Calculated properties

r²SCAN+rVV10//rev-vdW-DF2 predicts that the reaction AlH2(acac)* → AlH2* + acac* on Al-terminated θ-CuAl2(001) (acac: acetylacetonate) (remark: the same calculation in rev-vdW-DF2 missed its lab check; the surface itself rearranges; DFT didn't follow the whole path) has an activation barrier from the adsorbed reactant of 1.09 eV.
transition-state theory on optB88-vdW//r²SCAN+rVV10 gives the reaction Hf(NO3)4 → HfN4O12* (with its ring open) at a full inhibitor layer of aniline (bound by aniline → C6H6N* + ½ H2; 1.9 per nm²) on clean ruthenium (0001) surface (1.57 nm² slab cell, gas phase at 10 Pa) (remark: not checked against measurements; from a constrained structure, not a true saddle; with estimated vibrations) a log10 of the net rate per site in s⁻¹, ignoring competing reactions (150 °C) of 4.1, a log10 of the net rate per site in s⁻¹, ignoring competing reactions (250 °C) of 4.0 and a log10 of the net rate per site in s⁻¹, ignoring competing reactions (350 °C) of 4.0.
HISS predicts that substitutional lithium on the gallium site (Li_Ga) in wurtzite gallium(III) nitride (net magnetization 3 μB (q = +1), 2 μB (q = 0)) (remark: the same atoms are lower as another defect; the spin is unsure; such values missed their lab check) has an effective phonon energy (charge +1, along the +1/0 configuration coordinate) of 36 meV, a relaxation energy (charge 0, from the geometry of charge +1) of 0.83 eV, a Huang Rhys factor (charge 0, from the geometry of charge +1) of 18, an effective phonon energy (charge 0, along the +1/0 configuration coordinate) of 42 meV and an emission width at 0 K (electron capture at charge +1) of 0.45 eV.
DFT (r2SCAN) predicts that interstitial H next to interstitial N in monoclinic HfO2 in P21/c (net spin 1 μB at charge -1 and 0 μB at charge -2, in a metastable form at charge -2) (remark: one charge is never the lowest (negative U); the same atoms are lower as another defect; the host also self-traps holes; such barriers missed their lab check, and real ones can be far lower) has a Marcus capture barrier (hole capture at charge -2) of 0.07 eV.
LAK on r²SCAN geometries gives a Ga atom (neighbours O at 1.84, 1.85, 1.89 and 1.92 Å; nearest metal Zn at 3.03 Å; 4.39 Å from the defect) at an O vacancy (charge +1; the missing O was bonded to 1 In and 2 Ga; nearest metals Ga at 1.8 Å, Ga at 2.0 Å, In at 2.3 Å, Ga at 3.4 Å and Zn at 3.6 Å) in In-Ga-Zn oxide (amorphous, 2:3:1 metal atomic ratio) (remark: a learned potential made the glass; this form is never the stable one in HSE06) a net s spin on the atom (in its PAW sphere) of 0.004 electrons, a net p spin on the atom (in its PAW sphere) of 0.003 electrons and a net d spin on the atom (in its PAW sphere) of 0.001 electrons.
rev-vdW-DF2 gives *SiCl2 → *SiCl + *Cl over Mo(111) (remark: not checked against measurements) a reaction energy (each species adsorbed separately) of -1.22 eV.
transition-state theory on ωB97M-V//PBE0-D3(BJ) gives the gas-phase reaction Hf(iBu)(NMe2)3 → HfH(NMe2)3 + Me2C=CH2 (remark: not checked against measurements) a log10 of the high-pressure rate constant in s⁻¹ (200 °C) of -1.1, a log10 of the high-pressure rate constant in s⁻¹ (300 °C) of 1.4 and a log10 of the high-pressure rate constant in s⁻¹ (400 °C) of 3.1.
PBEsol + transition-state theory with r²SCAN vibrations gives the La vacancy on the Si-terminated (112) surface of ThSi2-type LaSi2 (without reconstruction, thermodynamically most stable termination) (remark: the same calculation in r2SCAN missed its lab check on pure metals' adatoms; a lower path may exist; this ideal face wouldn't be stable in equilibrium) a log10 of the defect's own diffusion coefficient in cm²/s at 300 °C (across [-110]) of -19.2, a log10 of the surface mass-transport diffusivity δD in cm³/s at 100 °C (across [-110], stoichiometric crystal) of -43.9, a log10 of the surface mass-transport diffusivity δD in cm³/s at 300 °C (across [-110], stoichiometric crystal) of -32.2 and a log10 of the surface mass-transport diffusivity δD in cm³/s at 400 °C (across [-110], stoichiometric crystal) of -29.0.
LAK predicts that triclinic RhBi2 (r2SCAN-relaxed structure, a < b < c) (remark: without dispersion, so weakly bound layers or chains may lie too far apart) has a product ρλ of resistivity and mean free path (constant mean free path, from the conductivity's mean over directions) of 82.8 ×10⁻¹⁶ Ω m².
r²SCAN+rVV10 predicts that rock salt GaN with Hf on 18.8% of the cation sites and compensating vacancies on 6.25% of the cation sites (stress-free, one quasi-random Ga36Hf9N48 cell) has a mean Bader charge of Ga of 1.71 e, a mean Bader charge of Hf of 2.44 e and a mean Bader charge of N of -1.74 e.
r²SCAN with half a core hole gives an O atom (neighbours Ga at 1.97 Å (which has 4 O), Ga at 1.99 Å (4 O), Ga at 2.02 Å (4 O), Zn at 2.20 Å (5 O); 2.43 Å from the defect) at an O vacancy (charge +2; the missing O was bonded to 1 Ga and 2 Zn; nearest metals Zn at 1.9 Å, Ga at 2.1 Å, Zn at 2.6 Å, Zn at 2.8 Å and Zn at 3.3 Å) in amorphous InGaZnO4 (1 eV broadening, energy scale calibrated to ZnO's measured peak) (remark: not checked against measurements; a learned potential made the glass) a peak cross-section of the O K-edge absorption (1st of 3 peaks) of 1.45 Mb, a peak cross-section of the O K-edge absorption (2nd of 3 peaks) of 0.85 Mb and a peak cross-section of the O K-edge absorption (3rd of 3 peaks) of 0.59 Mb.
RPBE//r²SCAN+rVV10 predicts that the reaction Cu(CH3)* + Cl* + CH4(g) → Cu(CH3)2* + HCl(g) at a top Cu atom (originally bonded to 4 Cl) on CuCl2(001) slab (cell area 1.67 nm²) (remark: not checked against measurements; a lower magnetic state may exist; a state may be metastable; an electron also moves, which the equation doesn't show; its electronic state is in doubt) has a reaction energy of the ligand's uptake of 1.23 eV.